First-principles data

We ran rev-vdW-DF2 on Zr(CH3NCH2)(N(CH3)2) adsorbed on Si-terminated ZrSi2(021) (axes c < a < b) and found that its shortest adsorbate-to-substrate Zr–Si bond distance is 2.70 Å, its shortest Zr-Zr bond length at the adsorbate/surface interface is 3.13 Å, its shortest adsorbate-to-substrate C–Zr bond distance is 2.51 Å, its shortest adsorbate-to-substrate H–Zr bond distance is 2.34 Å, its shortest adsorbate-to-substrate N–Si bond distance is 1.85 Å and its longest zirconium-carbon bond length in the adsorbate is 2.73 Å.